At the HSE06 level, Sn on Si's site next to interstitial Cr in diamond cubic Si (Fd-3m) (charge +1, spin 5/2, about C2v symmetry, nucleus: Cr with 9 Si at 2.48 to 2.78 Å and 1 Sn at 2.84 Å, part of the defect and with the most spin) shows a site spin magnetisation (Voronoi-cell integration) of 3.994 electrons, an atomic s spin population ρ_s (PAW sphere) of 0.033 electrons, a net p-electron spin within the atom's projector augmented-wave sphere of 0.038 electrons and a d-orbital spin population in the atom's PAW sphere of 3.734 electrons. According to TASK on r2SCAN geometries, Si-substituted cubic BN (F-43m) ([Si] = 2.7×10²¹ cm⁻³, 3.12% of N sites) (periodic array of neutral dopants, at the undoped r2SCAN lattice, site symmetry 3m, no spin-orbit coupling) (remark: not checked against measurements) has a theoretical host bandgap before doping of 5.444 eV. According to harmonic transition-state theory on optB88-vdW//rev-vdW-DF2, the reaction SiH2Cl2* → SiHCl2* + H* on Si-terminated MnP-type RhSi(011) (axes b < a < c) precovered with 4.4 PF3 per nm² (1.58 nm² cell) (remark: the same calculation in rev-vdW-DF2 missed its lab check on clean surfaces' barriers) has a log10 of the forward rate constant in s⁻¹ at 200 °C of 5.6, a log10 of the forward rate constant in s⁻¹ at 300 °C of 6.5, a log10 of the forward rate constant in s⁻¹ at 400 °C of 7.2, a log10 of the reverse rate constant in s⁻¹ at 300 °C, per site at unit coverages of 8.8 and a common logarithm of the reaction probability per surface collision from the gas phase at 300 °C, layer blocking not included of -5.6. At the transition-state theory on PBEsol with r2SCAN+rVV10's prefactor level, an isolated Al adatom at the B-type step (triangular microfacet) on Mg(0001) (remark: the same calculation in r2SCAN+rVV10 missed its lab check on barriers; the adatom is metastable, as it's lower once it enters or rearranges the surface; the prefactor is assumed, and may be tenfold off; only a scale, as the barrier is under 3 kT) shows a Γ_ex per path for step descent at 25 °C of 1.3e+12 s⁻¹, a Γ_ex per path for step descent at 100 °C of 1.5e+12 s⁻¹, a Γ_ex per path for step descent at 250 °C of 1.6e+12 s⁻¹ and a Γ_ex per path for step descent at 400 °C of 1.7e+12 s⁻¹. At the PBEsol level, the band of the rock of CH3 bonded to C (mixed with the C-C stretch of CH3 bonded to C; the 3rd highest in wavenumber of 3 such; 2 modes per cell) at the reacting site after the step O-SiMe3* + AlMe2(OiPr) → O-AlMe(OiPr)* + SiMe4 (earlier: SiMe3(NMe2) binds at O-H and loses NMe2 as HNMe2) on Q³ α-cristobalite SiO2(101) surface (4.9 SiOH nm⁻²) (1.6 nm² cell) (remark: not checked against measurements; the product may have lower forms; rough, from few k-points) shows a sum of the two in-plane components of the infrared intensity per cell of 0.9 km/mol. According to DD-PBE0 on HSE06 geometries, a pair made of a vanadium substitutional on Si and a Sc substitutional on Si in 4H-SiC (P63mc) (4H polytype, charge -1, spin 1/2, on the quasi-cubic site of Si and the quasi-cubic site of Si, about C1 symmetry, nucleus: Si with 4 C at 1.87 to 1.90 Å, 3.05 Å from the atom with the most spin, mean of 2 alike) has a site spin magnetisation (Voronoi-cell integration) of 0.008 electrons. At the r2SCAN-D4//rev-vdW-DF2 level, solid Pb(C6H12NS2)2 (C6H12NS2 has SMILES CCN(C(=S)[S-])C(C)C) (molecular crystal, space group C2/c, 2 formula units per primitive cell) (remark: the same calculation in rev-vdW-DF2 missed its lab check on differences between like compounds) shows a ΔH_sub(298 K) of 152.6 kJ/mol. According to rev-vdW-DF2, Al(CH3CH(CH2)CH3)3 adsorbed on Al/Sc-terminated Al3Sc(111) precovered with 2.0 acac per nm² (2.03 nm² cell, acac: acetylacetonate) has a net charge of the adsorbed species by Bader analysis of -0.39 e, a ΔΦ_ads of 0.16 eV and a top harmonic vibrational frequency of the adsorbed species of 3013 1/cm. According to PBEsol ΔSCF on r2SCAN+rVV10 geometries, an O atom (in C12H10Co2O6; bonded to C, and to Zr of the surface; O-C 1.15 Å, O-surface Zr 2.55 Å) of reacted dicobalt hexacarbonyl tert-butylacetylene (rearranged) on bare monoclinic ZrO2(-111) (coverage 0.75 per nm²) (remark: not checked against measurements; other products may be lower; less sure, as electrons probably drifted into a level that the hole pulls down) has a core-level O 1s binding-energy shift (relative to O bonded to C in gaseous CCTBA) of -0.21 eV. At the harmonic transition-state theory on rev-vdW-DF2 level, RhCl(PF3)2(a) → Rh(PF3)2(a) + Cl(a) on the Rh(100) facet (remark: this method missed its lab check on barriers; a bond is so stretched that an adsorbate may be little more than its pieces; it probably has a faster way to split) shows a log10 of the forward rate constant in s⁻¹ at 200 °C of 9.9, a log10 of the forward rate constant in s⁻¹ at 300 °C of 10.3 and a log10 of the forward rate constant in s⁻¹ at 400 °C of 10.5. At the r2SCAN+rVV10 level, the reaction C-C + HBr → C-Br + H-C of one molecule with one C-C bond in hydrogenated amorphous carbon (a-C:H) with 36% H (modelled as C96H54) (at one 1.55 Å bond picked for a low product, with the attacked C bonded to 1 H and 2 C, and the leaving C to 1 H and 3 C at angles of 103°, 114° and 117° to the bond, in the product) (remark: the glass is a bond-switching model; the molecule splits at another bond first) shows a separation between the attacked C and the departing C of 3.97 Å, a C–Br distance (attacked atom to the molecule's Br) of 1.86 Å, a Br(molecule)–H(transferred) distance of 2.95 Å and an interatomic distance between the departing C and the migrating H of 1.10 Å. According to HSE06, Pca2₁ HfO2 with Al on 3.12% and P on 3.12% of the cation sites (stress-free, one quasi-random Hf30AlPO64 cell, single domain, axis 1 the long one and 3 along the polarization as counted from fluorite) (remark: not checked against measurements; a more distorted form of the stress-free polar phase is lower) has an elastic stiffness coefficient c11 (Voigt notation) of 281 GPa, an elastic stiffness coefficient c22 (Voigt notation) of 371 GPa, an elastic stiffness coefficient c33 (Voigt notation) of 377 GPa, an elastic stiffness coefficient c23 (Voigt notation) of 126 GPa, an elastic stiffness coefficient c13 (Voigt notation) of 81 GPa and an elastic stiffness coefficient c12 (Voigt notation) of 106 GPa. At the r2SCAN+rVV10 level, Pca2₁ ZrO2 with Ge on 6.25% and Ce on 6.25% of the cation sites (stress-free, one quasi-random Zr28Ge2Ce2O64 cell, single domain, axis 1 the long one and 3 along the polarization as counted from fluorite) (remark: not checked against measurements) shows an elastic stiffness coefficient c44 (Voigt notation) of 64 GPa, an elastic stiffness coefficient c55 (Voigt notation) of 44 GPa and an elastic stiffness coefficient c66 (Voigt notation) of 85 GPa. According to HSE06, B on Ga's site next to Mg on Ga's site in wurtzite GaN (P63mc) (charge 0, spin 1/2, about C1 symmetry, nucleus: Ga with 4 N at 1.92 to 1.94 Å, 1.94 Å from the atom with the most spin) has a ⁶⁹Ga nuclear quadrupole coupling eQV_zz/h of 12.6 MHz, an EFG asymmetry (V_xx − V_yy)/V_zz of 0.19, a site spin magnetisation (Voronoi-cell integration) of -0.003 electrons, an atomic s spin population ρ_s (PAW sphere) of -0.005 electrons, a net p-electron spin within the atom's projector augmented-wave sphere of -0.010 electrons and a d-orbital spin population in the atom's PAW sphere of 0.010 electrons. According to r2SCAN, an O atom (bonded to 2 In and 1 Ga; 3.27 Å from the defect) at an O vacancy holding one H (charge -1; as H on metal; the missing O was bonded to 1 In, 2 Ga and 1 Zn; nearest metals In at 1.6 Å, Ga at 2.0 Å, Ga at 2.1 Å, Zn at 2.7 Å and Ga at 3.5 Å) in non-crystalline In–Ga–Zn oxide with [In]:[Ga]:[Zn] = 2:3:1 (remark: not checked against measurements; a learned potential made the glass; it may ionize in a larger cell; metals trap two of the electrons, and in HSE06 such forms are almost never as stable as charge +1; without the cell's charged background, about 0.2 eV higher per unit of positive charge; with the core hole its sign may differ) has an initial-state O 1s core-level shift (CLS) from the mean O binding energy in the defect-free film of -0.42 eV and an initial-state O 1s core-level binding energy shift relative to the same atom in the defect-free structure of -0.38 eV. According to rev-vdW-DF2, the reaction SiI3N(CH3)2* → N(CH3)2* + SiI3* on Si-terminated hexagonal MoSi2(10-11) (remark: this method missed its lab check) has an E_TS − E_IS, with the adsorbed reactant as initial state of 1.21 eV and a saddle-point energy with respect to the gaseous reactant of 0.35 eV.